| compound | symmetry | case | functional | shortest H–Sb bond length, q = +1 [angstrom] | displacement of H from the lattice site in charge state +1 [angstrom] | shortest H–Sb bond length, q = -1 [angstrom] | displacement of H from the lattice site in charge state -1 [angstrom] |
|---|---|---|---|---|---|---|---|
| BiSbTe3 | P2/m | H on Te's site, an ordered alloy, on the 2n site with 1 Sb + 2 Bi neighbours at a mean 3.04 Å | r2SCAN+rVV10 | 1.80 | 1.20 | 1.77 | 1.28 |